formula & system & theory & remark & result \\
\hline
the gas-phase reaction Zr(NMe2)4(CO) → Zr(NMe2)4 + CO & - & r2SCAN-D4//PBE0-D3(BJ) & not checked against measurements & bond-breaking enthalpy at 298 K 24.7 kJ mol⁻¹ \\
adsorbed H$_{2}$O on bare Ta(110) & coverage 0.81 per nm², intact & r2SCAN+rVV10 & at best metastable, as a reacted form is lower in r2SCAN+rVV10 & q$_{ads}$ (Bader, net) -0.06 e; Φ(with adsorbate) − Φ(without adsorbate) -0.61 eV \\